Calculated properties

PET-OMAD-S (machine-learned potential) predicts that Hf6PtAl2 (P-62m) has a volume of 19.7 Å³/atom.